Simulation summary

When SrLaRu₂Ge₂ (P4mm, tetragonal) is calculated with MACE-MPA-0 (machine-learned potential), the incompressibility is 53 GPa.
When SrMoS₄ (I4₁/amd, tetragonal) (+1.5% biaxial strain in the (001) plane) is calculated with vdW-DF-cx, the average electron effective mass is 0.58 m0.
When MgPb₂SnTe₃S (Pm, monoclinic) is calculated with LDA, the hole effective mass (harmonic mean over directions) is 0.192 m0.
We ran r²SCAN on Sc₃HfN₄ (Cmmm, orthorhombic) (-3% uniaxial strain along [001], other dimensions held) and found that its mean distance to the closest neighbouring atom is 2.215 Å, its shortest N–neighbor distance in the first coordination shell is 2.200 Å and its longest N bond length in the first coordination shell is 2.283 Å.
We ran TPSS on Ni3AuIn2 (P6/mmm) and found that its density of states N(E) averaged over approximately EF ± 0.2 eV is 0.799 states/eV per atom.
When Na₃Mn₂AsO₆ (C2/m, monoclinic) is calculated with r²SCAN, the formation energy per atom is -1.85 eV per atom.
When B1 aluminum nitride (+0.75% uniaxial strain along [001]) is calculated with r²SCAN, the hole effective mass (harmonic mean over directions) is 0.656 m0, the strain energy per atom is 0.512 meV atom⁻¹ and the tension-positive uniaxial stress is 2.710 GPa.
We ran MS-PBEl on La₂TaNbO₈ (P1̄, triclinic) and found that its calculated direct gap Eg,dir is 3.972 eV.
We ran MACE-MPA-0 (machine-learned potential) on Pt2Co2GeSi3 (Pm) and found that its shear modulus (VRH average) is 79.81 GPa, its polycrystalline Young's modulus (Hill) is 208.2 GPa, its ν (Hill average) is 0.304, its vL (polycrystal) is 5.329 km/s, its S-wave velocity of the polycrystalline material is 2.828 km/s and its Debye temperature from elastic constants is 392.0 K.
When FeIr₃ (P6₃/mmc, hexagonal) is calculated with OFR2 (remark: not the ground state), the mean atomic volume is 13.6 Å³ per atom.
When thortveitite-type indium disilicate (-1.5% biaxial strain in the (010) plane) is calculated with GGA-PBEsol, the calculated energy gap is 2.87 eV.
We ran GGA-PBEsol on Ca₂CrRh₃ (R3̄m, rhombohedral) and found that its mass density is 7.139 g/cm^3, its mean distance to the closest neighbouring atom is 2.676 Å, its length of lattice vector a is 5.448 Å, its cell parameter along the c axis is 11.97 Å and its ⟨dNN⟩ (Cr site, 6-fold coordination) is 2.540 Å.
We ran LDA on TiVO₄ (Pmc2₁, orthorhombic) (on the lattice of NbVO4) and found that its density of states N(E) averaged over approximately EF ± 0.4 eV is 0.440 states/eV per atom, its DOS spin polarization near EF is 76.41 % and its largest local magnetic moment (spin contribution) is 0.934 Bohr magnetons.
When Ga₂Se₂Te (I4₁md, tetragonal) (+1.5% biaxial strain in the (001) plane, other dimensions held) is calculated with HSE, the calculated direct gap Eg,dir is 2.610 eV, the strain energy per atom is 2.285 meV atom⁻¹ and the mean in-plane stress (negative in compression) is 0.967 GPa.
We ran GGA-PBEsol on MnPtZn₂ (I4/mmm, tetragonal) (at 3 GPa) and found that its mean atomic volume is 13.4 Å³ per atom.
We ran vdW-DF-C09 on Sc₄Ir₂Zn (R3̄m, rhombohedral) and found that its density of states N(E) averaged over approximately EF ± 0.2 eV is 0.714 states/eV per atom.
When MgGa2O4 (R3m) is calculated with DD-RSH-CAM, the calculated energy gap is 5.92 eV.
When CdGeI₄ (C2/m, monoclinic) (at 8 GPa) is calculated with r²SCAN+rVV10, the longest I bond length in the first coordination shell is 2.906 Å and the change in cell volume is -19.53 %.
When LiLa₂FeO₆ (R3̄, rhombohedral) is calculated with r²SCAN (remark: not the ground state), the net magnetic moment μ is 0.30 μB per atom.
We ran PBEsol+DMFT on Mg3Ni2In2 (R-3m) and found that its largest paramagnetic-state d-shell local moment at long times is 0.041 Bohr magnetons, its maximum equal-time d-shell moment is 0.904 Bohr magnetons and its QP mass enhancement is 1.123.
We ran HSE on BeCd₄S₅ (I4̄, tetragonal) (+0.75% biaxial strain in the (001) plane) and found that its lattice strain Δd/d0 of the (001) planes is -0.957 %.
When Ga₅AlP₂As₄ (Pmm2, orthorhombic) is calculated with PET-MAD-S 1.6 (machine-learned potential), the mean atomic volume is 22.0 Å³ per atom.
We ran GGA-PBEsol on Sr₂FeIr₄Ge₃ (P4̄m2, tetragonal) (+1.5% uniaxial strain along [110]) and found that its mean atomic volume is 18.3 Å³ per atom.
We ran mBEEF on Ce₂AgAuSi₂ (P3m1, trigonal) (-1.5% uniaxial strain along [1-100]) (remark: doubtful: the cells may be in different spin or electronic states, so their differences needn't come from the stated change) and found that its density of states N(E) averaged over approximately EF ± 0.2 eV is 0.635 states/eV per atom, its DOS spin polarization near EF is 84.30 % and its largest local magnetic moment (spin contribution) is 0.938 Bohr magnetons.